Calculated properties

When rutile TiO₂ with 1 Ti replaced by Sr and 2 by Ta in a supercell of 16 formula units (lowest arrangement found, stress-free, space group P1, the ideal rutile cell's axes a ≤ b) is calculated with PBEsol on r2SCAN+rVV10 geometries (remark: not checked against measurements; the rutile cell can't hold a distortion that may lower it), the a-axis Born effective charge averaged over the Sr atoms is 2.74 e, the average Born dynamical charge of Sr along b is 2.82 e, the avg. Sr Born effective charge (BEC, cc component) is 3.01 e, the a-axis Born effective charge averaged over the Ti atoms is 5.90 e, the average Born dynamical charge of Ti along b is 5.89 e and the avg. Ti Born effective charge (BEC, cc component) is 7.12 e.